First-principles data

Calculations on the etch step (*Si)2(*SiH)SiH + H(g) → (*Si)2SiH2 + *SiH• (H• breaking the Si-Si dimer bond; biaxially strained by +2%) on (100) silicon with a 2×1 dimer reconstruction and every dimer atom singly H-terminated (lateral cell size: 1.23 nm²) with rev-vdW-DF2//r²SCAN+rVV10 (remark: not checked against measurements) yield a reaction energy from separated reactants to product of -1.38 eV.

With LAK on r²SCAN geometries, we obtain for a Zn atom (bonded to 4 O at 1.90 to 2.09 Å) in Ga-Zn-O in the amorphous phase (Ga:Zn at. ratio 1:2) (no defects, quench #5) (remark: such values missed their lab check; a learned potential made the glass) a ⁶⁷Zn quadrupolar coupling constant C_Q of 26.7 MHz.

With RPBE, we obtain for regular Si-O bond near the a-HfO₂/a-SiO₂ interface (1.3 Å into the amorphous SiO2 from interface 1, total charge 0, reaction: among the atoms of Si-O + NH3, a step that breaks Hf-O, Hf-O, Si-O, Si-N and N-H and forms Si-N and O-H) (remark: one path at one site in one model; a more direct path may be much lower; may include a change elsewhere in the stack; not checked against measurements) a forward activation energy of 1.48 eV and a reverse activation energy of 1.06 eV.

Calculations on Ag replacing Nb (AgNb) in ferroelectric lithium niobate (R3c) (at the chemical-potential limit giving the lowest formation energy, Δμ(Ag) = 0 eV, Δμ(Nb) = -7.72 eV (elemental references)) with r²SCAN with HSE06 band edges (remark: not checked against measurements) yield a defect formation energy of the -1 charge state for EF at the valence band edge of 6.94 eV, a defect formation energy of the -2 charge state for EF at the valence band edge of 9.00 eV, a defect formation energy of the -3 charge state for EF at the valence band edge of 11.59 eV, a defect formation energy of the -4 charge state for EF at the valence band edge of 14.73 eV and a formation energy with the Fermi level at midgap of 3.97 eV.

Calculations on a bilayer of HfSSe (S-Hf-Se from the bottom) midway between AbC AcB and AbC BaC stacking (sites lettered from the bottom, anions in capitals) with rev-vdW-DF2 (remark: not checked against measurements; sensitive to the choice of valence shells) yield a relative stacking energy (AbC AcB set to zero) of 10.10 meV per unit cell and a d_int (distance between the layers' facing atomic planes) of 3.157 Å.

With DD-r²SCAN, we obtain for Mg on Si's site next to N on O's site in α-quartz SiO2 (P3221) (in its lowest form at each charge) (remark: the supercell may bias an open shell's anisotropy; depends on the cell's size; not checked against measurements) a rate of change of the formation energy with equibiaxial tensile strain in (001), charge +1, Fermi level at the top of the valence band of -15 meV/%, a dE_f/dε for uniaxial stress ∥ [100] (ε > 0 in tension, q = +1, EF = E_VBM, min. over orientations) of -16 meV/% and a maximum strain derivative of the defect formation energy over orientations, uniaxial tension along [100], charge state +1, Fermi level at the VBM of 1 meV/%.

With harmonic transition-state theory on RPBE//rev-vdW-DF2, we obtain for decomposition of SiH₃CH₃* to CH₃* + SiH₃* on C54-structured TiSi₂(111) with Si termination and a precoverage of 8.8 Si/nm² (periodic surface cell of 1.36 square nanometres) a log10(k_rev/s⁻¹) at 300 °C, per site at unit coverages of -8.5 and a common logarithm of the reaction probability per molecule striking the surface from the gas at 300 °C of -20.9.

Calculations on an In atom (bonded to 5 O; 3.25 Å from the defect) at an O vacancy holding one H (charge +1; as H on metal; the missing O was bonded to 1 In and 2 Zn; nearest metals Zn at 1.9 Å, Zn at 2.0 Å, In at 2.1 Å, In at 3.3 Å and Ga at 3.4 Å) in amorphous indium gallium zinc oxide with an atomic ratio of In:Ga:Zn = 3:1:2 with HSE06 on r²SCAN geometries (remark: such values missed their lab check, which had only other elements; a learned potential made the glass) yield a ¹¹⁵In NMR quadrupolar coupling parameter C_Q of -194 MHz.

With r²SCAN, we obtain for scandium nitride (Fm3̄m) (stretched along [111], otherwise unconstrained) (remark: past the first instability in r2SCAN) a dilatation at 40% applied strain in tension of 39.8 %, a dilatation at 42.5% applied strain in tension of 42.7 % and a dilatation at 45% applied strain in tension of 44.8 %.

Calculations on the Li-Sn pair (Liᵢ–Sn_Hf) in baddeleyite-type hafnium oxide (total magnetic moment 1 μB for q = 0 and 0 μB for q = -1, metastable configuration at q = 0) with HISS (remark: one charge is never the lowest (negative U); such values missed their lab check) yield a ΔE_rel at q = 0, initial geometry q = -1 of 1.28 eV, a Huang-Rhys parameter for charge state 0, from the relaxed geometry of charge state -1 of 26, an energy of the effective phonon mode at charge 0, 1D configuration coordinate for the 0/-1 transition of 44 meV, a ΔE_rel at q = -1, initial geometry q = 0 of 1.26 eV, a Huang-Rhys parameter for charge state -1, from the relaxed geometry of charge state 0 of 26 and an energy of the effective phonon mode at charge -1, 1D configuration coordinate for the 0/-1 transition of 43 meV.

Calculations on an In atom (bonded to 5 O; to 6 O without the defect; 2.58 Å from the defect) at an O vacancy holding one H (charge -1; as H on metal; the missing O was bonded to 1 In, 1 Ga and 2 Zn; nearest metals Zn at 1.6 Å, Ga at 1.7 Å, Zn at 2.0 Å, In at 2.6 Å and Zn at 3.2 Å) in amorphous In-Ga-Zn oxide (In:Ga:Zn = 4:2:3) with r²SCAN (remark: such values missed their lab check, which had only other elements; a learned potential made the glass; it may ionize in a larger cell; metals trap two of the electrons, and in HSE06 such forms are almost never as stable as charge +1; the sign means little, as η is near 1) yield a ¹¹⁵In NMR quadrupolar coupling parameter C_Q of -206 MHz and an asymmetry parameter of the nuclear quadrupole interaction of 0.94.

With TASK, we obtain for an In vacancy near the interface of Al₂O₃ on cation-terminated In₀.₅Ga₀.₅As(001) (3.3 Å into the In0.5Ga0.5As from interface 2, the lower cation-terminated (001) face of In0.5Ga0.5As against Al2O3, at a site bonded to 4 As) (remark: one site in one model; the defect moves or rebonds away from this site; includes a wider rearrangement of the stack; the same calculation in HSE06 missed its lab check) a U_eff = E(q+1) + E(q−1) − 2E(q) at q = +1 of 0.74 eV and a U_eff = E(q+1) + E(q−1) − 2E(q) at q = 0 of -0.48 eV.

Calculations on Be replacing Mg (BeMg) in magnesium zinc selenide (MgZn₃Se₄) (P4̄3m) (ordered compound, μi set to the pure elements) with HSE06 (remark: not checked against measurements) yield a formation energy with the Fermi level at midgap of 1.00 eV, a preferred defect charge q with the electron chemical potential at mid-gap of 0.00 e and a defect formation energy of the 0 charge state for EF at the valence band edge of 1.00 eV.

Calculations on subsurface B_i at the Al-terminated γ-TiAl(110) surface (indices of the four-atom cell, 1.5 B atoms/nm², most stable site up to 2.15 Å deep) with RPBE on rescaled rev-vdW-DF2 geometries (remark: the same calculation in rev-vdW-DF2 missed its lab check on pure metals) yield an energy change on absorbing one boron atom from BH₃ gas, leaving 3/2 H₂ in the gas phase (negative if energy is released) of -0.84 eV and an energy referenced to boron adsorbed on the surface of -0.67 eV.

Calculations on a Ga-vacancy complex (VGe–GaGe) in α-germanium (at the measured lattice, charge -2, spin 1/2, about Cs symmetry, nucleus: Ge with 3 Ge at 2.49 to 2.52 Å, with the most spin, mean of 2 alike) with PBEsol on HSE06 geometries (remark: probably depends on the cell's size; sensitive to the k-mesh) yield a site spin magnetisation (Voronoi-cell integration) of 0.114 electrons.

With transition-state theory with Eckart tunneling on ωB97M-V//ωB97X-D3(BJ), we obtain for the gas-phase reaction CoCp(CO)2 + Si(OH)(OSiH3)3 → Co(OH)(CO)2 + Si(OSiH3)3(cyclo[CHCHCHCHCH]) (second reactant: a molecular model of a lone silanol; surface modeled: silica) (remark: not checked against measurements; another of the model's groups binds in the highest saddle, which may lie too low; needs a change of spin, so may be far slower; another path, which needs no crossing of spins, may set the rate) a log10 k (k in cm³ molecule⁻¹ s⁻¹, 100 °C, triplet path, high-pressure limit) of -38.4, a log10 k (k in cm³ molecule⁻¹ s⁻¹, 200 °C, triplet path, high-pressure limit) of -32.9, a log10 k (k in cm³ molecule⁻¹ s⁻¹, 300 °C, triplet path, high-pressure limit) of -30.0 and a log10 k (k in cm³ molecule⁻¹ s⁻¹, 400 °C, triplet path, high-pressure limit) of -27.9.

With rev-vdW-DF2, we obtain for a single Cu adatom on monolayer WS2 under 3% of biaxial tension (remark: the same calculation in r2SCAN+rVV10 missed its lab check on barriers) an activation energy for adatom hopping along the easiest direction of 0.178 eV.

Calculations on dissolved Hf in Mo3Si (Pm-3n) (rich limits set by the pure elements or spontaneous vacancies, ignoring other compounds) with optB86b-vdW on r²SCAN geometries (remark: the same calculation in r2SCAN missed its lab check) yield a Q (V_Mo mechanism, equilibrium, Mo-rich, from the most stable site) of 5.13 eV and an equilibrium activation energy for diffusion by the Mo vacancy mechanism, relative to its most stable site (Si-rich limit) of 4.72 eV.

Calculations on Pr-doped polar orthorhombic Hf₀.₅Zr₀.₅O₂ (Pca2₁) with Pr on 6.25% of cation sites and charge-compensating vacancies on 1.56% of O sites (stress-free, Hf₁₅Zr₁₅Pr₂O₆₃ SQS supercell, one configuration) with r²SCAN+rVV10 yield an effective coordination number of praseodymium of 6.5, an average length of bonds to Pr of 2.363 Å, an effective coordination number of hafnium of 6.7, an average length of bonds to Hf of 2.132 Å, an effective coordination number of zirconium of 6.5 and an average length of bonds to Zr of 2.141 Å.

With HSE06 on r²SCAN geometries, we obtain for Ti on Si's site at the Si core of the 30° Shockley partial in SiC (F-43m) (Burgers vector 1/6⟨112⟩, line along ⟨110⟩, glide plane (111), core structure: glide set, with its core atoms paired along the line, one defect per 12.3 Å of line) (remark: the same calculation in r2SCAN missed its lab check in Si) a dislocation binding energy for a Fermi level 0.77 eV above the valence band maximum, positive if attractive of 0.82 eV and a dislocation binding energy for a Fermi level 2.23 eV above the valence band maximum, positive if attractive of 0.64 eV.

Calculations on the Na-Na pair (NaZn–NaZn) in wurtzite zinc oxide (P6₃mc) (charge -1, spin 1/2, about Cs symmetry, nucleus: Na with 4 O at 2.15 to 2.25 Å, part of the defect, 2.25 Å from the atom with the most spin) with PBEsol on HSE06 geometries (remark: another electronic state than HSE06's; the isotropic part lacks core polarization) yield an isotropic hyperfine constant A_iso of ²³Na of -4.34 MHz and an anisotropic HFCC b for Na-23 (A_parallel = a + 2b) of 2.49 MHz.

Calculations on 2H-MoS₂ (space group P63/mmc) with As replacing 1.56% of the S atoms (5.8×10²⁰ cm⁻³) (neutral dopants periodically arranged in the layered bulk, cell fixed to the undoped r2SCAN+rVV10 one, spin-orbit interaction omitted) with LAK on r²SCAN+rVV10 geometries (remark: the same calculation in HSE06 missed its lab check) yield a calculated Δ(EC − EV) on doping for the host-like band edges of -0.046 eV.

With optB88-vdW//rev-vdW-DF2, we obtain for the reaction SiI3CH3* → CH3* + SiI3* on Si/Ti-terminated Ti5Si3(0001) (remark: the same calculation in rev-vdW-DF2 missed its lab check; the program warned about an electronic state; it probably has a faster way to split; only an estimate, as no saddle converged; further bonds break past the saddle) a barrier height from the adsorbed reactant to the transition state of 0.48 eV and a transition-state level on the energy profile, with the gas-phase reactant as zero of -1.36 eV.

With r²SCAN+rVV10//rev-vdW-DF2, we obtain for atomic I adsorbed on Ru(0001) precovered with 5.9 Cl per nm² (1.02 nm² cell) (remark: the same calculation in rev-vdW-DF2 missed its lab check on clean surfaces) an adsorbate binding energy (negative = attractive) of -3.15 eV and a change in adsorption energy relative to the clean surface (positive = weaker binding) of 0.76 eV.

With r²SCAN+rVV10, we obtain for a free-standing (101) film of 8 cation layers cut from polar orthorhombic (Pca21) ZrO2 (polar axis c, with 1 × (O replaced by N on the positive face and H⁺ added on the negative face) per 37 Å² cell) (remark: not checked against measurements; the bare film is only metastable) a ΔE per added surface charge pair vs. the bare slab (NH₃ consumed, H₂O released, ΔE < 0 is favorable) of 0.032 eV.

With HSE06, we obtain for O at an interstitial site near the interface between (112̄0)-oriented 4H-SiC and its SiO₂ overlayer (1.7 Å into the 4H-SiC from interface 2, bonded to 3 Si at charge +2, bonded to 1 C + 1 Si at charge -2) (remark: one site in one model; the defect moves or rebonds away from this site) a total spin moment in charge state +2 of 0.00 μB, a d_min of the O atom (bond to Si, q = +2) of 1.832 Å and an IAO charge of the O atom, charge state +2 of -0.78 e.

Calculations on the aqueous conversion of [Ti(C2H8O7P2)(OH)2(H2O)2]²⁺ (octahedral, singlet, ligand bound by 2 phosphoryl O, protonated at alcohol O and phosphoryl O ×4) to [Ti(C2H7O7P2)(OH)(H2O)3]²⁺ (octahedral, singlet, ligand bound by 2 phosphoryl O, protonated at alcohol O and phosphoryl O ×3) (balanced by liquid water; ligand, in any protonation state: 1-hydroxyethane-1,1-diphosphonate) with ωB97M-V/SMD//B3LYP-D4 with no outer waters (remark: not checked against measurements) yield a standard Gibbs energy change at 25 °C of -9.1 kJ/mol.

With r²SCAN+rVV10, we obtain for lone strontium atom on a free-standing one-layer GaSe membrane with one missing Se atom in the top face (adsorption geometry, approach from the underside) a Sr Bader charge of 1.53 e, a Hirshfeld spin population of Sr, N↑ − N↓ of 0.00 μB, a total spin moment of the cell of 0.0 μB and a d_min(Sr–Se) of 2.86 Å.

With LAK on r²SCAN geometries, we obtain for an O atom (bonded to 2 In and 1 Ga; 3.44 Å from the defect) at an O vacancy holding one H (charge -1; as H on metal; the missing O was bonded to 1 In and 2 Ga; nearest metals Ga at 1.7 Å, In at 1.8 Å, Ga at 2.2 Å, Ga at 3.2 Å and Ga at 3.3 Å) in In-Ga-O in the amorphous phase (In:Ga at. ratio 1:5) (remark: such values missed their lab check; a learned potential made the glass; metals trap two of the electrons, and in HSE06 such forms are almost never as stable as charge +1; the sign means little, as η is near 1) a C_Q(¹⁷O) of 3.81 MHz.

Calculations on gaseous GeH(NH2) (name: amidohydridogermanium) with binary-encounter-Bethe (BEB) theory on G0W0 levels//ωB97X-D3(BJ) (remark: not checked against measurements) yield a peak position of the electron-impact ionization cross section of 61 eV.

Calculations on a surface W atom (bonded to 10 W, and to O of the adsorbate; level with the adsorbate-free surface's top heavy atom; one of 2 alike) beside the adsorbed product of the step H2O → OH* + H* (H2O dissociates at a bond to H) on pristine tungsten (110) substrate (at a coverage of 0.88/nm²) with PBEsol ΔSCF on r²SCAN+rVV10 geometries (remark: its lab check passed, but had no case like this; the product may have lower forms) yield an EB(W 4f7/2) (EF = 0, calibrated to one experimental line) of 31.29 eV and a ΔBE(W 4f7/2) vs. the substrate peak of -0.10 eV.

With PW6B95-D3(BJ)//ωB97X-D3(BJ), we obtain for the gas-phase protolysis Mo(CH2CHCH2)Cp(CO)2 + (CH3)2NNH2 → Mo(CH3N(CH3)NH)Cp(CO)2 + CH3CHCH2 (remark: the same calculation in ωB97M-V missed its lab check on activation energies) an enthalpic barrier at 298 K from infinitely separated reactants along the singlet reaction path of 117.5 kJ/mol.